Calculated properties

RPBE//r²SCAN+rVV10 gives the etch step (*N)2(*NH)SiF + H2O(g) + H2O(g) → (*N)2SiF(OH)···*NH2 + H2O(g) (H2O adding across the Si-N back bond (to *NH), with a second H2O as the proton's relay) on beta-Si3N4 (0001) surface bearing 6.0 NH2 and 6.0 NH per nm² (in-plane supercell area: 1.50 nm2) (remark: not checked against measurements) a co-adsorption energy of both molecules before reaction (negative if bound) of -0.35 eV, a reaction energy (from the separated reactants to the separated products) of 1.24 eV, a reaction energy (from the separated reactants to the adsorbed products, before desorption) of 1.12 eV and a desorption energy of the gaseous product of 0.11 eV.
r²SCAN ΔSCF on r²SCAN+rVV10 geometries predicts that a C atom (bonded to 3 H and C; one of 12 alike) of gaseous tris(N,N'-diisopropylformamidinato)indium (In(iPr-fmd)3) (free gas-phase molecule) (remark: its lab check passed, but lacked some of these elements) has a core-level C 1s binding energy (from the vacuum level, calibrated to one measured line) of 289.81 eV, a core-level C 1s binding-energy shift (relative to C bonded to 4 H in gaseous CH4) of -1.03 eV, an initial-state part of the C 1s shift (relative to C bonded to 4 H in gaseous CH4) of 0.00 eV and a final-state (screening) part of the C 1s shift (relative to C bonded to 4 H in gaseous CH4) of -1.03 eV.
r²SCAN+rVV10 gives a Sb atom occupying a Mo lattice site (Sb_Mo) in 2H-MoTe2 (remark: the spin is unsure) a unpaired electrons (charge +1) of 2, a unpaired electrons (charge 0) of 1, a unpaired electrons (charge -2) of 1, a local moment on the Sb atom (charge +1, in its PAW sphere) of 0.01 μB, a local moment on the Sb atom (charge 0, in its PAW sphere) of 0.01 μB and a local moment on the Sb atom (charge -2, in its PAW sphere) of 0.02 μB.
rev-vdW-DF2//r²SCAN+rVV10 gives Mo(NMe2)4 adsorbed on dried amorphous SiO2, with strained, exposed Si and 1.4 free OH per nm² (coverage 0.69 per nm², reacted: split into MoC6H18N3 (on O) and C2H6N (on Si), 1 Mo-N bond opened) (remark: the same calculation in r2SCAN+rVV10 missed its lab check; one small patch, and a learned potential made the glass; the surface is metastable, as it has a lower form; other products may be lower) a reactive adsorption energy from the gas (negative if exothermic) of -2.29 eV.
ωB97X-D3(BJ) predicts that the reactant complex of the gas-phase reaction Si(CH3)3(NHSi(CH3)3) + Si(NH2)4 → Si(CH3)3(NHSi(NH2)3) + Si(CH3)3(NH2) (singlet; second reactant: a molecular model of an amino group; surface modeled: silicon nitride) has an entropy at 298 K and 1 bar relative to the separated reactants of -170.0 J/(mol K) and a total Hirshfeld charge on the first reactant's atoms of -0.02 e.
transition-state theory on rev-vdW-DF2//r²SCAN+rVV10 gives the reaction Hf(OtBu)4 → C16H35HfO4* + H* (by C-H scission; Hf(OtBu)4 = tetrakis(tert-butoxo)hafnium) at a full inhibitor layer of pyridine (bound by pyridine → C5H4N* + ½ H2; 4.7 per nm²), less one molecule per cell, on bare W(110) (1.48 nm² cell, gas at 10 Pa) (remark: not checked against measurements; the inhibitors move aside, over an unknown barrier; with estimated vibrations) a Arrhenius activation energy of the reaction from the adsorbed state (250 °C) of 1.33 eV, a log10 of the rate constant of the reaction from the adsorbed state in s⁻¹ (250 °C) of -3.1, a log10 of the reverse rate constant in s⁻¹ (250 °C) of 11.0 and a log10 of the reaction probability per collision (250 °C) of -14.0.
TASK predicts that an O vacancy near the interface of amorphous Al2O3 on amorphous InGaZn4O7 (1.0 Å into the amorphous InGaZn4O7 from interface 1, at a site bonded to 1 Al + 2 Ga + 1 Zn) (remark: one site in one model; the glass itself may hold the carrier; not converged with the cell's size; a lower structure may be missing; the same calculation in HSE06 missed its lab check) has a transition level above valence band of amorphous InGaZn4O7 (+2/0) of 1.92 eV.
HSE predicts that interstitial H in wurtzite GaN (P63mc) (charge 0, spin 1/2, about C3v symmetry) (remark: this charge is never the stable one) has a net spin on all the Ga atoms of 0.05 electrons, a net spin on all the H atoms of 0.57 electrons and a net spin on all the N atoms of 0.38 electrons.